| compound | space group | system | method | remark | result |
|---|---|---|---|---|---|
| bare Ag(111) | - | etch step CF4(g) → CF3 (on 1 Ag) + F (on 3 Ag) (CF4 breaking its C-F bond), 1.15 nm² cell | transition-state theory on RPBE//r2SCAN+rVV10 | not checked against measurements | log10 r (r in s⁻¹ per free site) from the gas phase at 1 Torr, 25 °C -33.5; log10 r (r in s⁻¹ per free site) from the gas phase at 1 Torr, 250 °C -17.2; log10 r (r in s⁻¹ per free site) from the gas phase at 1 Torr, 600 °C -8.3 |
| 4H-SiC | P63mc | Cd on Si's site, 4H polytype, charge +1, spin 3/2, on the hexagonal site of Si, about C3v symmetry, nucleus: Si with 4 C at 1.86 to 1.89 Å, 1.86 Å from the atom with the most spin, mean of 6 alike | DFT-HSE06 | the isotropic part lacks core polarization | isotropic HFCC of ²⁹Si 8.40 MHz; anisotropic ²⁹Si hyperfine constant b (A∥ = a + 2b) -0.38 MHz |
| gaseous Zr(OMe)4(PH3) | - | name: tetramethoxo(phosphine)zirconium | PBE0-D3(BJ)//ωB97X-D3(BJ) | not checked against measurements | vertical IE 8.69 eV; AIE (cation is a loosely bound fragment complex) 7.45 eV |
| Sr-doped tetragonal (P42/nmc) ZrO2 with Sr on 6.25% of cation sites and compensating vacancies on 3.12% of O sites | - | clamped to the polar phase's (001) plane at -2% biaxial strain, in its own lowest orientation, one quasi-random Zr30Sr2O62 cell | HSE06 on r2SCAN+rVV10 geometries | the same calculation in r2SCAN+rVV10 missed its lab check | relative energy with respect to the ferroelectric Pca2_1 film -11.7 meV per formula unit |
| amorphous In-Ga-Zn oxide (In:Ga:Zn = 4:1:1) | - | O atom (neighbours In at 2.12 Å (which has 6 O), In at 2.15 Å (4 O), In at 2.22 Å (6 O), In at 2.33 Å (5 O); 2.38 Å from the defect) at an O vacancy (charge 0; the missing O was bonded to 4 In; nearest metals In at 1.6 Å, In at 1.9 Å, In at 2.0 Å, In at 2.7 Å and In at 3.6 Å), 1 eV broadening, energy scale calibrated to ZnO's measured peak | LAK with a full core hole on r2SCAN geometries | not checked against measurements; a learned potential made the glass | O K-edge σ_abs at peak 1 of 4 0.82 Mb; O K-edge absorption cross section at the 2nd of 4 peaks 0.71 Mb; oxygen K-edge X-ray absorption cross section at peak 3 of 4 0.99 Mb; O K-edge NEXAFS peak height (absolute cross section, 4th of 4 peaks) 0.30 Mb |
| reaction TaCp2* → Ta(cyclo[CCHCHCHCH])(Cp)* + H* on Si-terminated TaSi2(10-12) | - | - | harmonic transition-state theory on rev-vdW-DF2 | this method missed its lab check on barriers; an adsorbate's ring lies on the surface, and has nearly left its metal; the surface itself rearranges | lg(k_rev/s⁻¹) at 300 °C, site-normalised, unit coverages 1.4 |
| rutile GeO2 | - | iridium dopant on a germanium site, charge -1, atom: O with 2 Ge at 1.84 to 1.85 Å and 1 Ir at 2.01 Å, 2.0 Å from the defect | DFT-r2SCAN | - | ground-state Bader charge of O -1.21 e; change in O Bader charge relative to the perfect crystal 0.08 e |
| OH-terminated α-cristobalite SiO2(101) with 4.9 OH nm⁻² as single silanols | - | reaction O-SiH2(NHtBu)* + MeOH → O-SiH2(OMe)* + tBuNH2 (co-reactant's ligand exchange; following O-H* + SiH2(NHtBu)2 → O-SiH2(NHtBu)* + tBuNH2; the grafted Si is bonded to one O of the surface), 1.63 nm² cell | HSE06-D3(BJ)//r2SCAN+rVV10 with a ωB97M-V cluster correction | r2SCAN+rVV10 missed its lab check on barriers; a higher saddle may lie on the way; the by-product is still bonded; the saddle covers only part of the step | reverse barrier height measured from the adsorbed product state 0.21 eV |
| oxidation of the Si-Si bond of SiH2F-SiH3 (Si cluster model) by peracetic acid(aq) with HF(aq) | - | 3 further explicit waters, etchant at 1 mol/L, its parts already together, multistep oxidation | LC-ωPBE-D3(BJ)/SMD//B3LYP-D4 | this method missed its lab check | complexation free energy at 25 °C (reactant complex minus separated reactants) 16.4 kJ mol⁻¹; Gibbs free energy of the intermediate (adduct) relative to the separated reactants at 25 °C 35.4 kJ mol⁻¹; Gibbs free energy change from the free reactants to the second transition state (Si–O bond forms as the Si–Si and O–O bonds break, with 3 hydrogen transfers) at 25 °C 93.1 kJ mol⁻¹; relative Gibbs energy of the post-reaction complex (25 °C, separated reactants as zero) -510.1 kJ mol⁻¹ |
| 5-layer stack of BN in Ab Ca Bc Cb Ba stacking | - | sites lettered from the bottom, anions in capitals | optB86b-vdW | not checked against measurements; this method probably binds layers somewhat too strongly | interlayer binding energy per unit area per interface 25.50 meV/Å² |
| hydroxyl-covered (0001) face of alpha-Al2O3 with 15.3 bridged OH groups/nm² | - | band of the rock of CH3 bonded to N (mixed with the bend of OH bonded to two Al; antisymmetric N-C stretch of CH3 bonded to N; the 2nd highest in wavenumber of 3 such; 2 modes per cell) at the reacting site after the step O-H* + SiMe2(NMe2)2 → O-SiMe2(NMe2)* + HNMe2, 1.4 nm² cell | r2SCAN+rVV10 | such values missed their lab check in r2SCAN+rVV10; the product may have lower forms | ω_harm (intensity-weighted mean) 1174 cm^-1; ν̃_harm with H replaced by ²H 908 cm^-1 |
| bare Ta(110) | - | C atom (in C10H8Mg; bonded to H and 2 C, and to 3 Ta of the surface) of reacted MgCp2 (split into C10H8Mg (on Ta) and 2 × H (on Ta)), coverage 0.81 per nm² | PBEsol ΔSCF on r2SCAN+rVV10 geometries | not checked against measurements; other products may be lower | core-level C 1s binding-energy shift (relative to C bonded to H, 2 C and Mg in gaseous MgCp2, after adding the adsorbate-free surface's work function) -0.39 eV |
| cristobalite-like GeSe2 | I-42d | tungsten in an interstitial position | r2SCAN+rVV10 with HSE06 band edges | a lower state may be missing; spin-orbit coupling matters here, and is left out; less sure for a partly filled d or f shell; a charge may not be stable | acceptor ionization energy (-1/0) 1.69 eV; trap depth Ec − Et (-1/0) 0.69 eV; trap level Et − Ev (-2/-1) 1.70 eV; trap depth Ec − Et (-2/-1) 0.68 eV; trap level Et − Ev (-4/-3) 2.22 eV; trap depth Ec − Et (-4/-3) 0.16 eV |
| β-Si3N4(0001) with 6.0 NH2 and 6.0 NH per nm² | - | band of the antisymmetric N-H stretch of weakly hydrogen-bonded NH2 bonded to Si (2 modes per cell) at the reacting site after the step N-H* + HfBr4 → N-HfBr3* + HBr, 1.5 nm² cell | rev-vdW-DF2 | the product may have lower forms | mean bond distance of the stretching bonds 1.022 Å |
| SiO2 on the polar faces of GaN | - | Si atom (bonded to 3 O at 1.54 to 1.57 Å; 2.4 Å from the defect's centre; 2.3 Å into the amorphous SiO2 from the interface at the Ga face (0001) of GaN) at an O vacancy (charge +2; 0.7 Å into the amorphous SiO2 from the interface at the Ga face (0001) of GaN) in a stack | HSE06 ΔSCF | atoms' shifts narrowly missed their lab check; one small model of the interface; the frozen core made Si's shifts 12% too large in test molecules | EB − ⟨EB⟩ for Si 2p (average taken inside the amorphous SiO2 without the defect) 1.96 eV |
| monoclinic HfO2 | - | carbon-tantalum pair (C_O–Ta_Hf), in its lowest form at each charge | DFT-HSE06 | the supercell may bias an open shell's anisotropy; not checked against measurements | minimum principal component of the elastic dipole tensor, charge state -2, Fermi level at the valence band maximum (positive for expansion) 1.9 eV; median eigenvalue of Pij for q = -2 and EF = Ev (positive = lattice expansion) 2.7 eV; elastic dipole tensor, max. principal value (q = -2, EF at VBM, > 0 for expansion) 12.2 eV |
| third transition state in the aqueous cleavage of the Si-O bond of SiF3-OAl(OH)2(H2O) (a cluster model of a silicate of Al) by OH⁻ | - | 3 further explicit waters, etchant at 1 mol/L, associative path; at this point: H transfer | ωB97M-V/SMD//B3LYP-D4 | - | Si-O WBO (bond to leaving group) 0.63; IAO partial charge of the central Si 2.00 e; IAO charge q(O) of the leaving atom -0.96 e |
| Y-doped antipolar orthorhombic Pbca HfO2 with 6.25% Y on the cation sites and 1.56% charge-compensating O vacancies on the O sites | - | clamped to the polar phase's (001) plane at +2% biaxial strain, in its own lowest orientation, one quasi-random Hf30Y2O63 cell | r2SCAN+rVV10 | not checked against measurements | pseudocubic short-axis length 4.948 Å; intermediate edge length of the pseudocubic cell 5.135 Å; long-axis lattice parameter of the pseudocubic cell 5.350 Å |
| bare (111) surface of cubic bixbyite In2O3 | - | F atom (bonded to In of the surface) of reacted ClF3 (split into ClF2 (on In and O) and F (on In)), coverage 0.56 per nm² | HSE06 ΔSCF on r2SCAN+rVV10 geometries | its lab check passed, but had no case like this; other products may be lower | EB(F 1s) (adsorbate-free surface E_vac = 0, calibrated to one experimental line) 688.82 eV |
| NbAl3 | I4/mmm | D022 structure, under a constant hydrostatic pressure of 8 GPa, in tension along [001], other stresses relaxed, stress and strain counted from the hydrostatic state | DFT-r2SCAN | not checked against measurements; in r2SCAN an instability sets in before the peak | tensile σ_ideal (first true-stress peak) 41.5 GPa; critical engineering strain εc at peak tensile stress 27.5 % |
| HfZrO4 | Pc | carbon-tantalum pair (C_O–Ta_Hf), polar orthorhombic phase, Hf and Zr in alternate (001) planes, charge +3, on the O site with 2 Hf at 2.04 to 2.13 Å and 1 Zr at 2.17 Å, atom: C with 2 O at 1.49 to 1.51 Å, 1 Ta at 2.04 Å and 1 Hf at 2.29 Å, part of the defect | PBEsol ΔSCF on r2SCAN geometries | such values missed their lab check | C 1s XPS chemical shift vs. C on the O site (q = -2) 5.58 eV |
| non-crystalline HfO2 layer over a non-crystalline InGaZn4O7 underlayer | - | O atom (bonded to 3 Zn at 1.97 to 2.00 Å and 1 In at 2.27 Å; 4.6 Å from the defect's centre; 3.3 Å into the amorphous InGaZn4O7 from the interface) at an O vacancy with added N (charge +1; 0.2 Å into the amorphous HfO2 from the interface) in a stack | PBEsol ΔSCF on HSE06 geometries | atoms' shifts narrowly missed their lab check; one small model of the interface | EB − ⟨EB⟩ for O 1s (average taken inside the amorphous InGaZn4O7 without the defect) -0.11 eV; O 1s initial-state shift with respect to the average binding energy in the interior of the amorphous InGaZn4O7 without the defect 0.00 eV; O 1s final-state shift, referenced to the mean peak position in the interior of the pristine amorphous InGaZn4O7 -0.11 eV |
| Mg-Ti co-doped h-BN-like AlN (16.7% Mg, 16.7% Ti of cation sites), constrained to be planar | - | clamped to the wurtzite phase's (0001) plane at +1% biaxial strain, one quasi-random Al32Mg8Ti8N48 cell | r2SCAN+rVV10 | the same calculation in HSE06 missed its lab check | calculated energy gap (counting any defect levels) 0.64 eV |
| diamond cubic Si | Fd-3m | S on Si's site, neutral, 1e20 defects/cm³ | HSE06 (partly with r2SCAN force constants) + T-matrix and Boltzmann transport | the same calculation in r2SCAN missed its lab check; rough, as its electronic state depends on the k-points; the force constants are rough | κL (300 K, boundary MFP 20 nm) 12.8 W/(m·K); κL (300 K, boundary MFP 100 nm) 22.2 W/(m·K); κL (300 K, boundary MFP 1000 nm) 30.9 W/(m·K) |
| amorphous In-Ga oxide (In:Ga = 1:5) | - | O atom (bonded to 1 In and 2 Ga; 2.26 Å from the defect) at an O vacancy (charge 0; the missing O was bonded to 3 Ga; nearest metals Ga at 1.4 Å, Ga at 1.8 Å, Ga at 2.2 Å, Ga at 3.4 Å and Ga at 3.4 Å) | HSE06 on r2SCAN geometries | such values missed their lab check; a learned potential made the glass | electric quadrupole coupling constant C_Q of the O-17 nucleus 6.01 MHz |
| amorphous oxide with a metal composition of In:Ga:Zn = 2:3:1 | - | O atom (bonded to 2 Ga and 2 Zn at 1.90 to 2.18 Å), defect-free, quenched sample 4 | DFT-r2SCAN | such values missed their lab check; a learned potential made the glass | electric quadrupole coupling constant C_Q of the O-17 nucleus 3.45 MHz; electric-field-gradient (EFG) asymmetry η 0.30 |
| Co | P6_3/mmc | under a constant hydrostatic tension of 2 GPa, in shear on (0001) along [1-100], other stresses relaxed, stress and strain counted from the hydrostatic state | DFT-PBEsol | - | bond length d of the most stretched Co–Co pair at a shear strain of 10.5% 2.671 Å; bond length d of the most stretched Co–Co pair at a shear strain of 14% 2.811 Å |
| Au | Fm-3m | Al on Au's site at the coherent twin boundary on (111), relative to its site in the bulk | RPBE on rescaled r2SCAN geometries (VASP) | not checked against measurements | E_site at d = 0.0 Å from the fault center (hexagonal layer) -0.017 eV; site energy ΔE in a cubic (ABC) stacking environment, 2.4 Å from the central plane of the planar defect -0.007 eV |
| amorphous oxide with a metal composition of In:Ga:Zn = 3:1:1 | - | Zn atom (bonded to 4 O; 3.75 Å from the defect) at an O vacancy (charge 0; the missing O was bonded to 1 In and 2 Ga; nearest metals In at 1.4 Å, Ga at 1.8 Å, Ga at 2.3 Å, In at 3.5 Å and In at 3.5 Å) | DFT-r2SCAN | not checked against measurements; a learned potential made the glass; it may ionize in a larger cell; with the core hole its sign may differ | initial-state contribution to the Zn 1s binding energy shift from the average over Zn atoms in the defect-free film -0.21 eV; Zn 1s binding energy shift in the initial-state approximation, relative to the same atom without the defect 0.04 eV |
| gaseous SnMe3(NiPr2) | - | name: (diisopropylamido)trimethyltin | binary-encounter-Bethe (BEB) theory on Hartree-Fock orbitals with an ωB97M-V threshold | not checked against measurements | total cross section for ionization by electron impact at 50 eV 29.3 Å²; total cross section for ionization by electron impact at 70 eV 31.0 Å²; total cross section for ionization by electron impact at 100 eV 30.0 Å²; total cross section for ionization by electron impact at 200 eV 23.5 Å²; total cross section for ionization by electron impact at 500 eV 13.7 Å²; total cross section for ionization by electron impact at 1000 eV 8.24 Å² |
| a-In-Zn-O (cation ratio In:Zn = 1:1) | - | Zn atom (neighbours O at 1.88, 1.90 and 2.03 Å; H at 1.65 Å; nearest metal Zn at 2.90 Å; 1.65 Å from the defect) at an O vacancy holding one H (charge +1; as H on metal; the missing O was bonded to 1 In and 2 Zn; nearest metals Zn at 1.8 Å, In at 2.1 Å, Zn at 2.4 Å, Zn at 3.4 Å and Zn at 3.5 Å) | r2SCAN ΔSCF | not checked against measurements; a learned potential made the glass; the structure isn't a minimum in HSE06; without the cell's charged background, about 0.2 eV higher per unit of positive charge | zinc 2p core-level binding energy minus its mean value in the film without defects 0.35 eV |
| zero-bias MIM junction of FE Hf0.5Zr0.5O2(001) (Pca2_1) with W(110) on both sides | - | 8 cation planes thick, ordered alloy, bcc W strained to fit the film, abrupt single-domain model, polarization counted from cubic fluorite, with Sr in place of all the outermost cations and 1 O removed for each outermost cation at its top interface, polarized toward the top interface, at the interface that the polarization points away from | r2SCAN+rVV10 | not checked against measurements; the film became distorted at an interface | N_contacts/A for Zr(film)–W(electrode) 13.9 per nm²; shortest Zr(film)–W(electrode) distance 2.96 Å; average Zr(film)–W(electrode) contact distance 3.44 Å |